First-principles data

With HSE06, we obtain for a pair made of Li substituting for Zn and Sn substituting for Ga (Li_Zn–Sn_Ga) in InGaZnO4 (space group P2/m, no. 10) (cation-ordered phase, lowest-total-energy configuration at each defect charge) (remark: the pair may not be bound; the supercell may bias an open shell's anisotropy; not checked against measurements) a (+2/+1) charge transition level above the VBM at -1.5% hydrostatic volume change of 0.009 eV, a (+2/+1) charge transition level above the VBM at +1.5% hydrostatic volume change of 0.154 eV, a Fermi level above E_V at which the stable charge state changes between +2 and +1, with -2% biaxial strain in the (001) plane of 0.243 eV, a Fermi level above E_V at which the stable charge state changes between +2 and +1, at -1% strain under uniaxial stress along [100] of 0.094 eV and a Fermi level above E_V at which the stable charge state changes between +2 and +1, at +1% strain under uniaxial stress along [100] of 0.072 eV. With rev-vdW-DF2//r2SCAN+rVV10, we obtain for Hf(OtBu)4 adsorbed on β-Si3N4(0001) with 6.0 NH2 and 6.0 NH per nm² (adsorbed without dissociation, 0.67/nm²) (remark: not checked against measurements) an adsorption energy E_ads (negative = exothermic) of -0.78 eV. With r2SCAN+rVV10, we obtain for a Si atom (in CH3Cl2Si; bonded to C and 2 Cl, and to O of the surface) of reacted SiMeCl3 (split into CH3Cl2Si (on O) and Cl (with no bond to the surface)) on amorphous Al2O3 with 7.2 OH per nm² (coverage 0.90 per nm²) (remark: one small patch, and a learned potential made the glass; the surface is metastable, as it has a lower form; other products may be lower) a Si–C bond length of 1.84 angstrom, a minimum Si–Cl bond length of 2.05 angstrom, a Si-Cl bond length (max) of 2.07 angstrom, a Si–O bond length to the surface of 1.61 angstrom and a z − z(top heavy atom of the adsorbate-free surface) of 1.0 angstrom. With r2SCAN on r2SCAN+rVV10 geometries, we obtain for a Ru atom (in a molecule with no bond to the surface; bonded to 10 C) of intact adsorbed RuCp2 on OH-terminated amorphous SiO2 (4.1 OH nm⁻²) (adsorption density 0.69 nm⁻²) (remark: one small patch, and a learned potential made the glass; the surface is metastable, as it has a lower form) a Bader atomic charge q(Ru) in the electronic ground state of 0.53 e, a final-state Bader charge of Ru, including the core-hole charge of 0.32 e and a Bader electrons gained by the adsorbate upon core-hole creation (overestimates the charge transfer) of 0.08. Calculations on gaseous WMe4⁺ (doublet, cation of: tetramethyltungsten) with ωB97X-D3(BJ) yield a zero-point energy of 3.779 eV. Calculations on polar orthorhombic (Pca21) HfO2 with Sm on 6.25% of the cation sites and compensating vacancies on 1.56% of the O sites (stress-free, one quasi-random Hf30Sm2O63 cell) with HSE06 (remark: not checked against measurements) yield a mean optical dielectric constant of 4.38. With RPBE on rescaled r2SCAN geometries, we obtain for an additional F atom in a-Ti42Si8N50 (in one cell, at the highest saddle of the easiest endless path, with nearby atoms Ti 1.97, Ti 2.01, N 2.15, N 2.25 Å away, without zero-point energy) (remark: not checked against measurements; for H in metallic glasses such barriers are mostly above the measured ones; a learned potential made the glass) an E_a,perm (per atom, vs. F2 gas) of -1.27 eV and a diffusion energy barrier of 2.78 eV. With optB88-vdW//rev-vdW-DF2, we obtain for CCHCHCO adsorbed on the W (110) facet (remark: the same calculation in rev-vdW-DF2 missed its lab check) an E_form (ref. CH4(g), H2O(g), H2(g)) of 2.38 eV. With r2SCAN-D4//PBE0-D3(BJ), we obtain for the gas-phase reaction ReF4 → ReF3 + F a bond dissociation enthalpy (BDE) at 298 K of 476.9 kJ/mol. With PBE0-D3(BJ), we obtain for the gas-phase reaction Cu(MeCp) → Cu + MeCp (remark: not checked against measurements) a bond dissociation enthalpy (BDE) at 298 K of 194.8 kJ/mol and a reaction entropy at 298 K and 1 bar of 137 J/(mol K). Calculations on CF4 on the 2×1 reconstructed Si(100) surface terminated by one Cl per dimer atom (adsorbed without dissociation, 0.85/nm²) with HSE06-D3//r2SCAN+rVV10 (remark: not checked against measurements) yield an adsorption energy E_ads (negative = exothermic) of -0.10 eV. With one-shot HSE06 on r2SCAN+rVV10 orbitals and geometries, we obtain for a substrate-free (-201) film of beta-Ga2O3 (C2/m) made up of 6 cationic layers (indexed on a 12.2 × 3.0 × 5.8 Å cell, 2×1 cell, with 2 × (O replaced by NH) on each face per 45 Å² cell) (remark: not checked against measurements) a surface formation energy (mean of both faces, relative to the crystal and free NH3 and H2O at 0 K) of 1.23 J/m², an energy relative to the bulk β (C2/m) phase and free NH3 and H2O at 0 K of 286.8 meV per cation and an energy per O-to-NH exchange on the clean film by reaction with NH3 and loss of H2O (products minus reactants) of 0.397 eV.